DFT results

Crystal, Space group, Method, Remark, Result
Sc2Hf3B2C4, Cmcm, r2SCAN, -, mass density 8.53 g/cm³; energy above the convex hull of competing phases 97 meV atom⁻¹; cohesive energy (E_coh) 7.22 eV/atom; electronic density of states at the Fermi level N(E_F) 0.24 per eV per atom
Gd2Ir3Si, R-3m, r2SCAN, -, volume 18 Å3/atom
Na2PbS2, P-3, HSE06, -, theoretical bandgap 2.4 eV
CsNb4O10, P-1, r2SCAN, the magnetic order is undecided, total magnetic moment per atom 0.1 Bohr magnetons per atom